Formula, System, Theory, Remark, e²qQ/h of ²⁷Al [MHz], Integrated spin magnetization in the atom's Voronoi volume [electrons]
corundum (alumina), "fluorine dopant on an oxygen site next to an yttrium dopant on an aluminum site, charge 0, spin 1/2, about C1 symmetry, nucleus: Al with 5 O at 1.78 to 2.11 Å, 2.73 Å from the atom with the most spin", PBEsol on HSE06 geometries, this charge is never the stable one, -11.4, 0.277